Task: estimate the DFT-PBEsol result for Ti4NiPd in P4/mmm.
Answer: density of states within about 0.2 eV of the Fermi level 0.713 states/eV per atom, shear modulus (Hill average) 63.57 GPa, Young's modulus (Hill average) 167.8 GPa, elastic constant C11 242.9 GPa, elastic constant C12 99.64 GPa and elastic constant C13 132.1 GPa

Task: estimate the DFT-r2SCAN result for tetragonal PtNiSi in P4₂/mmc.
Answer: density of states within about 0.2 eV of the Fermi level 0.345 states/eV per atom, Drude plasma energy (mean over directions) 6.121 eV, Drude plasma energy (in the basal plane) 5.255 eV, Drude plasma energy (along c) 7.559 eV, resistivity times mean free path, ρλ (mean over directions) 11.10 10⁻¹⁶ Ω m² and resistivity times mean free path, ρλ (in the basal plane) 16.65 10⁻¹⁶ Ω m²

Task: estimate the AM05 result for tetragonal PtNiGe in P4/nmm.
Answer: density of states within about 0.2 eV of the Fermi level 0.156 states/eV per atom

Task: estimate the DFT-r2SCAN result for PtAu5 in Cmmm (-2.4% biaxial strain in the (100) plane).
Answer: density of states within about 0.2 eV of the Fermi level 0.260 states/eV per atom, energy relative to the unstrained cell 9.239 meV/atom and mean in-plane stress, positive in tension -4.019 GPa

Task: estimate the DFT-HSE06 result for tetragonal Ru₄CuAl₅ in P4/mmm.
Answer: density of states within about 0.2 eV of the Fermi level 0.379 states/eV per atom

Q: What does DFT-HSE06 give for cubic NbCo₂Zn in Fm3̄m (+1.2% (001) biaxial strain)?
A: The density of states within about 0.2 eV of the Fermi level is 0.368 states/eV per atom, the spin polarisation near the Fermi level is -41.26 % and the largest spin moment on one atom is 1.884 μB.

Task: estimate the DFT-r2SCAN result for rhombohedral BaScSe₂ in R3̄m.
Answer: density of states within about 0.2 eV of the Fermi level 0.506 states/eV per atom, mean Fermi velocity 4.695 10⁵ m/s, Drude plasma energy (mean over directions) 3.768 eV, Drude plasma energy (in the basal plane) 3.850 eV, Drude plasma energy (along c) 3.600 eV and resistivity times mean free path, ρλ (mean over directions) 18.97 10⁻¹⁶ Ω m²

Task: estimate the PBEsol+SOC result for TiAg3 in P63/mmc (+2% biaxial strain in the (0001) plane).
Answer: density of states within about 0.2 eV of the Fermi level 1.035 states/eV per atom, largest spin moment on one atom 0.640 μB and largest orbital moment on one atom, in size 0.007 μB

Task: estimate the DFT-r2SCAN result for Cu5SnSi in P4/mmm.
Answer: density of states within about 0.2 eV of the Fermi level 0.267 states/eV per atom

Task: estimate the DFT-r2SCAN result for trigonal SrLaAu₂P₂ in P3̄m1.
Answer: density of states within about 0.2 eV of the Fermi level 0.343 states/eV per atom

Q: What does DFT (LDA) give for tetragonal Ir₅Pt₃ in P4/mmm (with the lattice vectors of Ir₅Rh₃)?
A: The density of states within about 0.2 eV of the Fermi level is 1.197 states/eV per atom.

Q: What does optPBE-vdW give for orthorhombic Ti₃Ir₂NiInAl₂ in Amm2?
A: The density of states within about 0.2 eV of the Fermi level is 0.346 states/eV per atom.

Task: estimate the r²SCAN+D3(BJ) result for trigonal VZrPtS₆ in P3m1.
Answer: density of states within about 0.2 eV of the Fermi level 0.277 states/eV per atom, spin polarisation near the Fermi level 75.71 % and largest spin moment on one atom 1.338 μB

Q: What does DFT-r2SCAN give for cubic HfNi₄Cu in F4̄3m (with the lattice vectors of TaNi₄Cu)?
A: The density of states within about 0.2 eV of the Fermi level is 0.551 states/eV per atom, the Drude plasma energy (mean over directions) is 4.015 eV and the resistivity times mean free path, ρλ (mean over directions) is 11.42 10⁻¹⁶ Ω m².

Q: What does TM give for orthorhombic Cd₂Ag₃ in Immm?
A: The density of states within about 0.2 eV of the Fermi level is 0.262 states/eV per atom.

Task: estimate the DFT-r2SCAN result for trigonal In₃Sb₂ in P3̄m1.
Answer: density of states within about 0.2 eV of the Fermi level 0.339 states/eV per atom, Drude plasma energy (mean over directions) 4.207 eV, Drude plasma energy (in the basal plane) 4.566 eV, Drude plasma energy (along c) 3.376 eV, resistivity times mean free path, ρλ (mean over directions) 23.04 10⁻¹⁶ Ω m² and resistivity times mean free path, ρλ (in the basal plane) 19.86 10⁻¹⁶ Ω m²

Q: What does PBEsol+SOC give for tetragonal AuPt₂Sn in P4/mmm?
A: The density of states within about 0.2 eV of the Fermi level is 0.525 states/eV per atom.

Q: What does HSE12 give for V8Au in I4/mmm (+2% biaxial strain in the (001) plane, other dimensions held)?
A: The density of states within about 0.2 eV of the Fermi level is 0.607 states/eV per atom, the energy relative to the unstrained cell is 15.12 meV/atom and the mean in-plane stress, positive in tension is 8.551 GPa.

Q: What does DFT (LDA) give for tetragonal HfPdCu in I4mm?
A: The density of states within about 0.2 eV of the Fermi level is 0.405 states/eV per atom and the mean Fermi velocity is 4.922 10⁵ m/s.

Task: estimate the DFT-PBEsol result for orthorhombic Zr₄CN in Cmmm.
Answer: density of states within about 0.2 eV of the Fermi level 0.638 states/eV per atom, shear modulus (Hill average) 92.50 GPa, Young's modulus (Hill average) 236.2 GPa, Poisson's ratio (Hill average) 0.277, longitudinal speed of sound in a polycrystal 6.694 km/s and transverse speed of sound in a polycrystal 3.719 km/s

Q: What does optB86b-vdW give for ZnMoPt6 in P4/mmm?
A: The density of states within about 0.2 eV of the Fermi level is 0.688 states/eV per atom.

Q: What does AM05 give for cubic CdLaYAl in F4̄3m?
A: The density of states within about 0.2 eV of the Fermi level is 0.853 states/eV per atom and the mean Fermi velocity is 2.791 10⁵ m/s.

Q: What does DFT (LDA) give for IrIn6 in P4/mmm (at 4 GPa) (remark: doubtful)?
A: The density of states within about 0.2 eV of the Fermi level is 0.404 states/eV per atom.

Q: What does DFT-HSE06 give for hexagonal TaMoRu₃Rh₃ in P6̄m2?
A: The density of states within about 0.2 eV of the Fermi level is 0.497 states/eV per atom.

Q: What does HSE03 give for rhombohedral Zr₂InN in R3̄m (with the lattice vectors of Ti₂InN)?
A: The density of states within about 0.2 eV of the Fermi level is 0.253 states/eV per atom and the mean Fermi velocity is 5.703 10⁵ m/s.

Q: What does optPBE-vdW give for Pb2TiS3Se3 in P3m1?
A: The density of states within about 0.2 eV of the Fermi level is 0.320 states/eV per atom.

Task: estimate the r²SCAN+SOC result for Zr2TiCu in P42/mmc.
Answer: density of states within about 0.2 eV of the Fermi level 1.193 states/eV per atom

Task: estimate the r²SCAN+SOC result for orthorhombic dititanium nitride in Pmmn (with the lattice vectors of Mo₂N).
Answer: density of states within about 0.2 eV of the Fermi level 0.869 states/eV per atom

Q: What does DFT (LDA) give for AlZn3 in R-3m (+1.5% biaxial strain in the (0001) plane)?
A: The density of states within about 0.2 eV of the Fermi level is 0.286 states/eV per atom and the mean Fermi velocity is 14.02 10⁵ m/s.

Q: What does r²SCAN+rVV10 give for tetragonal ordered Zr₀.₂₅Ti₀.₇₅Cu in P4mm?
A: The density of states within about 0.2 eV of the Fermi level is 0.592 states/eV per atom.

Task: estimate the DFT-HSE06 result for tetragonal Rh₅Au in P4/mmm (with the lattice vectors of Pt₅Au).
Answer: density of states within about 0.2 eV of the Fermi level 1.008 states/eV per atom

Task: estimate the HISS+SOC result for 1T-silicon ditelluride (uniaxial [112̄0] strain of -2%).
Answer: density of states within about 0.2 eV of the Fermi level 0.257 states/eV per atom and mean Fermi velocity 5.337 10⁵ m/s